DFT results

formula	symmetry	theory	result
pyrite-type RhSe2	Pa-3	MS2	spin magnetic moment of Rh 0.00 μB
Heusler Rh₂MnSn	Fm-3m	BEEF-vdW	spin magnetic moment of Rh 0.00 μB; spin magnetic moment of Mn 3.90 μB
Heusler Rh₂MnGe	-	RPBE	spin magnetic moment of Rh 0.00 μB; spin magnetic moment of Mn 3.66 μB
Rh2Si	Pnma	DFT-PBE	spin magnetic moment of Rh 0.00 μB